Q: What does GGA-PBE give for Al3 B2 Cr2 Ru2 (space group P4/mmm, No. 123)?
A: The cell length a is 8.481 Å and the c-axis length is 2.939 Å.